DFT results

## CaHBr(001)/CaMg₂Sb₂(0001)
r²SCAN+rVV10 results
work of separation W_sep: 0.294 J/m²
shortest nearest-neighbour distance across the interface: 2.85 Å
interface dipole potential step ΔV: -0.500 eV

## Ar(100)/Rb₂PtS₂(001) interface
r²SCAN+rVV10 with HSE06 band edges results
Ev(Ar) - Ev(Rb₂PtS₂): -8.54 eV
Ec(Ar) - Ec(Rb₂PtS₂): -0.541 eV